Simulation summary

formula & symmetry & functional & remark & ΔH$_{mix}$ relative to Cu$_2$GaAlSe$_4$ (I$\bar{4}$) and Cu$_2$GaAlS$_4$ (I$\bar{4}$) [meV atom⁻¹] \\
\hline
Cu2GaAlSe3S & P1 & r²SCAN+D3(BJ) & doubtful: it includes the strain energy of another functional's geometry & 3.679 \\